{"formula": "TiSiC2", "sg": "P63mc", "case": "+3% biaxial strain in the (0001) plane, other dimensions held", "xc": "DFT (PBE)", "computed band gap [eV]": 1.08}
{"formula": "LiSbS2", "sg": "C2/c", "case": "+0.8% uniaxial strain along [010]", "xc": "SevenNet-0 (machine-learned potential)", "energy relative to the unstrained cell [meV/atom]": 0.114, "uniaxial stress, positive in tension [GPa]": 0.193}
{"formula": "AlB3N4", "sg": "Pmm2", "case": "at 3 GPa", "xc": "vdW-DF2", "remark": "doubtful", "hole mass (harmonic mean over directions) [m_e]": 1.198}
{"formula": "Cu4OS", "sg": "P-43m", "xc": "PET-OMAD-S+D3(BJ) (machine-learned potential)", "volume [Å³/atom]": 15.1}
{"formula": "MoCrB8", "sg": "C2/m", "xc": "DFT (PBEsol)", "formation energy [eV/atom]": -0.26}
{"formula": "tantalum niobium carbide (TaNb2C3)", "sg": "R32", "case": "-1.5% uniaxial strain along [0001]", "xc": "DFT (PBEsol)", "lattice constant a [Å]": 5.257, "lattice constant c [Å]": 8.450, "density [g/cm³]": 9.921, "mean distance to the nearest neighbour [Å]": 2.244, "shortest distance from Nb to its first shell of neighbours [Å]": 2.244, "longest distance from Nb to its first shell of neighbours [Å]": 2.256}
{"formula": "GaPSe4", "sg": "I-4", "case": "-1.2% biaxial strain in the (001) plane", "xc": "DFT (PBE)", "lattice constant a [Å]": 5.900, "lattice constant c [Å]": 9.497, "density [g/cm³]": 4.185, "mean distance to the nearest neighbour [Å]": 2.277, "shortest distance from Se to its first shell of neighbours [Å]": 2.240, "longest distance from Se to its first shell of neighbours [Å]": 2.462}
{"formula": "titanium platinum silicide (TiPtSi2)", "sg": "Pmn21", "case": "+3% biaxial strain in the (001) plane", "xc": "DFT (PBE)", "volume [Å³/atom]": 16.1}
{"formula": "Ga8Te2Se3S3", "sg": "P3m1", "xc": "revPBE+D3(BJ)", "computed band gap [eV]": 0.41}
{"formula": "hcp rhodium", "xc": "SCAN", "density of states within about 0.2 eV of the Fermi level [states/eV per atom]": 1.638}
{"formula": "Sn4S5Se3", "sg": "Cm", "case": "Cm order with 50% unlike pairs", "xc": "PBE+D3(BJ)", "volume [Å³/atom]": 23.8}
{"formula": "SnSi2GeO8", "sg": "C2", "xc": "r2SCAN meta-GGA", "lowest optical phonon at the zone centre (negative if imaginary) [cm⁻¹]": 69.09}